Simulation summary

Task: estimate the HSE06-D3(BJ)//r2SCAN+rVV10 result for the reaction O-H* + Ru(chd)(CO)3 → O-Ru(CO)3(chd·H)* (Ru(chd)(CO)3 = tricarbonyl(1,3-cyclohexadiene)ruthenium) on β-phase Si3N4(0001) covered by 6.0 OH and 6.0 NH per nm² (1.50 nm² of surface per supercell) (remark: r2SCAN+rVV10 missed its lab check on barriers; a lower path may exist; the slab has a lower form).
Answer: activation barrier from the adsorbed state 1.28 eV and apparent activation energy relative to the separated reactants 0.60 eV

Task: estimate the r2SCAN-D4//ωB97X-D3(BJ) result for gaseous TeO2Cl (name: chlorodioxotellurium) (remark: not checked against measurements).
Answer: vertical ionisation energy (VIE) 10.68 eV, adiabatic IE with rearrangement upon ionization 9.59 eV, vertical electron affinity 3.95 eV and negative-ion vertical detachment energy 4.32 eV

Q: What does RPBE//rev-vdW-DF2 give for the decomposition of adsorbed cyclo[C(CC)CCCHCHCH] to adsorbed cyclo[CCCCHCHCH] and adsorbed C2 on Ru(10-15)?
A: The activation energy (E_a) relative to the adsorbed reactant state is 1.32 eV.

Task: estimate the LAK on r2SCAN geometries result for a Zn atom (bonded to 4 O; 3.62 Å from the defect) at an O vacancy (charge 0; the missing O was bonded to 1 In and 3 Zn; nearest metals Zn at 1.5 Å, Zn at 1.6 Å, In at 2.0 Å, Zn at 3.1 Å and Ga at 3.6 Å) in amorphous In-Ga-Zn oxide (In:Ga:Zn = 2:1:2) (remark: such values missed their lab check; a learned potential made the glass).
Answer: ⁶⁷Zn C_Q 20.7 MHz